First-principles data

When a C atom (in C9H27N3Sn; bonded to 3 H and C; one of 2 alike) of reacted Sn(iPr)(NMe2)3 (turned into C9H27N3Sn (with H2 from the slab, on O)) on α-cristobalite SiO2(101) with 4.9 single silanols per nm² (coverage 0.61 per nm²) is calculated with HSE06 ΔSCF on r2SCAN+rVV10 geometries (remark: not checked against measurements; other products may be lower), the core-level C 1s binding-energy shift (relative to C bonded to 3 H and C in gaseous Sn(iPr)(NMe2)3) is 0.01 eV. We ran HSE06 ΔSCF on r2SCAN+rVV10 geometries on a C atom (bonded to 2 H and 2 C; one of 2 alike) of intact adsorbed tricarbonyl(1,3-cyclohexadiene)ruthenium on hydroxylated monoclinic HfO2(-111), with 2.3 terminal OH and 2.3 bridging OH per nm² (coverage 0.76 per nm²) (remark: not checked against measurements) and found that its core-level C 1s binding-energy shift (relative to C bonded to 2 H and 2 C in gaseous Ru(chd)(CO)3) is -0.13 eV.